Computed values

## beta-LiSn
HSE06 results
remark: doubtful: it includes the strain energy of another functional's geometry
formation enthalpy: -0.32 eV per atom
measured: LiSn (ζ): formation enthalpy -70.2 kJ/mol

## LaAgOSe in P4/nmm, Cd substituting for Ag, 1 in 8
r2SCAN+SOC results
energy of substitution: 0.84 eV

## calcium lanthanum silver selenide (CaLaAgSe3) in P21/m, neutral V_{Se} (next to 1 Ag), 24-atom cell
PBEsol results
calculated largest gap near EF: 0.513 eV
calculated ε(lowest unoccupied) − ε(highest occupied): 0.513 eV

## ordered Sc0.25Ga0.375Al0.375N in Pm, neutral V_{N} (next to 1 Al and 3 Sc), 32-atom cell, from the pure elements
r2SCAN results
formation energy: 4.84 eV

## ordered InAs0.5Sb0.5 in P1, neutral V_{Sb} (site 1 of 2), 32-atom cell, from the pure elements
r2SCAN+D3(BJ) results
remark: doubtful: it includes the strain energy of another functional's geometry
formation energy: 2.70 eV

## lead osmium oxide (PbOsO3) in I41/amd, neutral V_{Os}, 40-atom cell, from the pure elements
r2SCAN results
remark: doubtful
formation energy: 2.64 eV

## calcium bismuth oxide (CaBi2O4) in C2/m, (001)-oriented surface, 18.3 Å film
HSE03 results
calculated minimum vertical band gap: 3.038 eV

## Mg2Pb3S4Se(11-20) in R-3m, 4.0 Å film
PBEsol results
surface formation energy: 0.28 J/m²